formula  space group  case  functional  volume [Å³/atom]
Cd3HgSe2Te2  No. 25  -2% isotropic strain within the (001) plane  PBE+D3  32.0